Simulation summary

According to rVV10, hexagonal In2SeS (P63mc) has a B_0 of 30 GPa.